DFT results

When Na2VO(P2O7) in P4bm, #100 is calculated with r2SCAN+U, the crystallographic density Dx is 2.87 g/cm³ and the energy relative to competing phases is 48 meV atom⁻¹.
When SrBAsO5 in P3121 is calculated with DFT-r2SCAN, the crystallographic density Dx is 4.21 g/cm³, the energy relative to competing phases is -10 meV atom⁻¹ and the cohesion energy is 5.53 eV/atom.
When RbNbWO6 in Imma, #74 is calculated with DFT-r2SCAN, the crystallographic density Dx is 5.46 g/cm³ and the cohesion energy is 6.18 eV/atom.
When KCu8Se8 in Cmmm, #65 is calculated with r2SCAN+rVV10, the crystallographic density Dx is 5.50 g/cm³, the cohesion energy is 3.54 eV/atom and the electronic DOS g(EF) is 0.608 per eV per atom.
We ran r2SCAN+rVV10 on In2S3 in Ia-3, #206 and found that its crystallographic density Dx is 4.74 g/cm³, its energy relative to competing phases is 49 meV atom⁻¹ and its cohesion energy is 3.63 eV/atom. In the lab, In2S3 (I41/amd) shows a density of 4.63 g/cm³ and a cohesive energy of 3.45 eV per atom (heats of formation).
When Li2AlGe3 in P-4m2, #115 is calculated with DFT-r2SCAN, the crystallographic density Dx is 3.87 g/cm³, the energy relative to competing phases is 132 meV atom⁻¹, the cohesion energy is 3.21 eV/atom and the electronic DOS g(EF) is 0.35 per eV per atom.
When cubic Zr2C in Fd-3m, #227 is calculated with DFT-r2SCAN, the crystallographic density Dx is 6.16 g/cm³, the energy relative to competing phases is -3 meV atom⁻¹, the cohesion energy is 7.07 eV/atom and the electronic DOS g(EF) is 0.29 per eV per atom.
We ran r2SCAN+rVV10 on Pb3As2 in R-3m and found that its crystallographic density Dx is 8.94 g/cm³, its energy relative to competing phases is -20 meV atom⁻¹, its cohesion energy is 3.19 eV/atom and its electronic DOS g(EF) is 0.17 per eV per atom.
When LiNi2P2 in I4/mmm, #139 is calculated with DFT-r2SCAN, the crystallographic density Dx is 4.85 g/cm³, the energy relative to competing phases is -10 meV atom⁻¹, the cohesion energy is 4.18 eV/atom and the electronic DOS g(EF) is 0.48 per eV per atom.
When Ca4Mg2N3 in P-3m1 is calculated with DFT-r2SCAN, the crystallographic density Dx is 2.39 g/cm³, the energy relative to competing phases is 73 meV atom⁻¹, the cohesion energy is 3.70 eV/atom and the electronic DOS g(EF) is 0.23 per eV per atom.
We ran DFT-r2SCAN on SnNb5Se8 in C2/m, #12 and found that its crystallographic density Dx is 6.86 g/cm³, its energy relative to competing phases is 115 meV atom⁻¹, its cohesion energy is 4.83 eV/atom and its electronic DOS g(EF) is 0.37 per eV per atom.
We ran rev-vdW-DF2 on K2(NH3)H2 in Cm, #8 and found that its crystallographic density Dx is 1.30 g/cm³ and its energy relative to competing phases is 31 meV atom⁻¹.
When CaCu3Zn2 in Cccm, #66 is calculated with DFT-r2SCAN, the crystallographic density Dx is 6.41 g/cm³, the energy relative to competing phases is 0 meV atom⁻¹, the cohesion energy is 2.98 eV/atom and the electronic DOS g(EF) is 0.46 per eV per atom.
We ran r2SCAN+rVV10 on LiTlC4 in Immm, #71 and found that its crystallographic density Dx is 5.02 g/cm³, its energy relative to competing phases is 111 meV atom⁻¹, its cohesion energy is 5.77 eV/atom and its electronic DOS g(EF) is 0.25 per eV per atom.
When MoCoP2 in P63/mmc, #194 is calculated with DFT-r2SCAN, the crystallographic density Dx is 6.90 g/cm³, the energy relative to competing phases is -13 meV atom⁻¹, the cohesion energy is 4.90 eV/atom and the electronic DOS g(EF) is 0.45 per eV per atom.
When KLa4Ti3NbO15 in P-3, #147 is calculated with DFT-r2SCAN, the crystallographic density Dx is 5.95 g/cm³, the energy relative to competing phases is 29 meV atom⁻¹ and the cohesion energy is 6.77 eV/atom.
When Ge2BrCl7 in R3m, #160 is calculated with rev-vdW-DF2, the crystallographic density Dx is 2.57 g/cm³ and the energy relative to competing phases is 19 meV atom⁻¹.
We ran DFT-r2SCAN on NaPS2 in C2/c and found that its crystallographic density Dx is 2.04 g/cm³, its energy relative to competing phases is 26 meV atom⁻¹ and its cohesion energy is 3.37 eV/atom.
When Li2WO4(IV) is calculated with r2SCAN+rVV10, the crystallographic density Dx is 6.29 g/cm³ and the cohesion energy is 5.72 eV/atom.
When MoH2 in P63mc, #186 is calculated with DFT-r2SCAN, the crystallographic density Dx is 7.79 g/cm³, the energy relative to competing phases is 66 meV atom⁻¹ and the electronic DOS g(EF) is 0.27 per eV per atom.
We ran r2SCAN+rVV10 on lucabindiite (KAs4O6Cl) and found that its crystallographic density Dx is 3.76 g/cm³, its energy relative to competing phases is -12 meV atom⁻¹ and its cohesion energy is 4.11 eV/atom.
We ran DFT-r2SCAN on LiSr2RhH6 in Fm-3m, #225 and found that its crystallographic density Dx is 4.29 g/cm³, its cohesion energy is 3.04 eV/atom and its electronic DOS g(EF) is 0.13 per eV per atom.
When Ni2Bi6I3 in Imm2, #44 is calculated with r2SCAN+rVV10, the crystallographic density Dx is 7.62 g/cm³, the energy relative to competing phases is 76 meV atom⁻¹, the cohesion energy is 2.80 eV/atom and the electronic DOS g(EF) is 0.48 per eV per atom.
We ran r2SCAN+rVV10 on NaNbN2 in Pna21, #33 and found that its crystallographic density Dx is 3.91 g/cm³, its energy relative to competing phases is 21 meV atom⁻¹ and its cohesion energy is 5.39 eV/atom.